Simulation summary

HSE06 run on Ga2Sb4N3As3 (space group Pmm2), on the lattice of Ga2Al4N3As3 finished: lowest zone-center optical phonon frequency (negative if imaginary) = -197.2 cm⁻¹
r2SCAN run on CsH4K3 (space group I4/mmm), biaxially strained by +2.4% in the (001) plane finished: strain-induced change in total energy = 2.660 meV atom⁻¹, direction-averaged in-plane stress σ_ip (positive for tension) = 0.655 GPa
HSE06+D3(BJ) run on Bi2S2Se (space group R-3m), +0.8% strain applied along the [1-100] axis finished: volume per atom = 26 Å³ per atom
PET-OMat-S (machine-learned potential) run on CMn2 (space group I4/mcm) finished: lowest zone-center optical phonon frequency (negative if imaginary) = 42.75 cm⁻¹
r2SCAN run on GaInOSe2 (space group Cc) (remark: doubtful: it relaxed to a cell whose proportions differ from the given one's by over 8%) finished: lowest zone-center optical phonon frequency (negative if imaginary) = 30.06 cm⁻¹, one-third of the trace of the high-frequency dielectric tensor = 5.396, n_∞ (orientational average) = 2.323
r²SCAN+D3(BJ) run on GaInSTe (space group P-3m1), biaxially strained by -0.5% in the (0001) plane finished: calculated min. direct gap = 0.169 eV
PBEsol run on AlMo6Si (space group Pm-3) finished: formation energy = -0.3 eV per atom
HSE06 run on CoZr2 (space group I4/mcm) (remark: without LO-TO splitting) finished: highest phonon wavenumber at q = 0 (without LO–TO splitting) = 212 cm⁻¹
N12 run on Sb3Sr (space group C2/m) finished: calculated band gap = 0.0 eV
PBEsol run on Ga6AlAsSb6 (space group Imm2), -0.5% uniaxial strain along [100] finished: lowest zone-center optical phonon frequency (negative if imaginary) = 37.87 cm⁻¹
HSE03 run on IrPS (space group P213) (remark: without LO-TO splitting) finished: highest phonon wavenumber at q = 0 (without LO–TO splitting) = 490 cm⁻¹
MS2 run on CoH6Lu (space group R-3m), biaxially strained by +2.25% in the (0001) plane finished: calculated min. direct gap = 2.874 eV
PET-MAD-S 1.6 (machine-learned potential) run on Se3Y2 (space group R-3c) finished: VRH shear modulus G = 21.75 GPa, Young's modulus (Voigt–Reuss–Hill average) = 58.31 GPa, C11 = 89.89 GPa, C12 = 49.83 GPa, C13 = 46.93 GPa, C33 = 82.81 GPa
r2SCAN run on HfNbSn (space group I4mm) finished: cell parameter a = 3.621 Å, c = 9.297 Å, density = 10.63 g/cm³, mean nearest-neighbor separation = 2.972 Å
MACE-MPA-0 (machine-learned potential) run on Ga5As2Sb3 (space group R-3m), on the lattice of In5As2Sb3 finished: lowest zone-center optical phonon frequency (negative if imaginary) = -51.80 cm⁻¹
PBEsol run on RbSbZn (space group P-6m2) finished: directionally averaged hole effective mass (harmonic mean) = 0.114 m_0, VRH shear modulus G = 18.06 GPa, Young's modulus (Voigt–Reuss–Hill average) = 44.39 GPa, C11 = 80.18 GPa, C12 = 25.88 GPa